compound & symmetry & system & functional & remark & result \\
\hline
Fe2Ni10AsP & I4/mmm & - & DFT-r2SCAN & - & formation energy -0.21 eV per atom \\
Sr2CaMgCl8 & Immm & - & DFT (LDA) & doubtful: it includes the strain energy of another functional's geometry & formation energy -2.46 eV per atom \\
ScZn2Ge & P4/mmm & neutral Sc-on-Ge antisite defect, 32-atom host supercell & DFT-r2SCAN & - & density of states within about 0.4 eV of the Fermi level 0.396 states/eV per atom \\
NaBiHf2O6 & C2/m & neutral missing O atom (2-fold site), supercell size: 30 atoms, reference: pure elements & DFT-PBEsol & - & formation energy 4.62 eV \\
Cu2ZnSiS2Te2 & Fmm2 & Bi substituting for Te, 1 in 8 & DFT-PBEsol & - & substitution energy 1.16 eV \\
InCrS3 & Cmc21 & 2D form, 2 layers thick & LDA+U & - & largest spin moment on one atom 3.167 μB \\
Sc3Se2S & Immm & - & r2SCAN+SOC & - & formation energy -1.93 eV per atom \\
Sr2Pd3AuGa4 & P-4m2 & Zn replacing Ga (site 1 of 3), substitution level 1/16 & DFT-HSE06 & - & density of states within about 0.4 eV of the Fermi level 0.414 states/eV per atom \\
AgCo2GaF8 & Cmmm & - & mTASK & not the ground state & theoretical widest gap near the Fermi level 2.517 eV; theoretical gap between filled and empty levels 2.517 eV \\
BaSrZnBi2 & Cmc21 & - & DFT-r2SCAN & - & formation energy -0.89 eV per atom \\
MnP-type RhSb (001) & - & d_slab = 12.6 Å & DFT-HSE06 & - & work function 4.70 eV \\
In2Ga2BAs5 & Cm & - & DFT-r2SCAN & - & lattice constant a 13.25 Å; lattice constant b 3.983 Å; lattice constant c 9.835 Å \\
SrPdP & P-6m2 & (11-20) surface, 10.2 Å film & DFT-PBEsol & - & surface energy 1.17 J/m² \\
Sr2NiO3Cl (100) & P4/nmm & d_slab = 3.8 Å & HISS & doubtful & electron affinity 5.38 eV \\
Ta3W5 & Im-3m & Nb replacing Ta, substitution level 1/12 & DFT-r2SCAN & - & density of states within about 0.4 eV of the Fermi level 0.537 states/eV per atom \\
MgZnBi & C2/m & 2D form, 2 layers thick & r2SCAN+D3(BJ) & - & work function 3.99 eV \\